Simulation summary

LDA (VWN) gives Ga1 La3 [Pm-3m] a density of states within about 0.2 eV of the Fermi level of 1.363 states/eV per atom and a mean Fermi velocity of 3.093 10⁵ m/s. r2SCAN meta-GGA gives SrSnP [P4/nmm] a density of states within about 0.2 eV of the Fermi level of 0.254 states/eV per atom. DFT (PBE) gives the Co1 Pd1(100) surface [C2/m] (film 4.4 angstroms in thickness) a density of states within about 0.2 eV of the Fermi level of 1.363 states/eV per atom, a spin polarisation near the Fermi level of -75.47 % and a largest spin moment on one atom of 2.040 μB. DFT (PBEsol) gives the Al2 C1 N1 Ti4(10-10) surface [P-3m1] (film 13.1 angstroms in thickness) a density of states within about 0.2 eV of the Fermi level of 0.651 states/eV per atom. PBE+D3(BJ) predicts that a sheet of WTe2 [Pmn21] (3 layers) has a density of states within about 0.2 eV of the Fermi level of 0.207 states/eV per atom. DFT (PBE) predicts that the Co1 Ru1 Si2 V2(100) surface [Pmn21] (film 5.5 angstroms in thickness) has a density of states within about 0.2 eV of the Fermi level of 1.145 states/eV per atom. PW91 gives a (111)-cut slab of Fe3 Pt1 (~9 Å thick, outermost Fe replaced by Cu) (remark: doubtful) a density of states within about 0.2 eV of the Fermi level of 0.925 states/eV per atom and a spin polarisation near the Fermi level of -58.91 %. PW91 predicts that the Au3 Li1(111) surface [Pm-3m] (film 9.2 angstroms in thickness) (remark: doubtful) has a density of states within about 0.2 eV of the Fermi level of 0.271 states/eV per atom.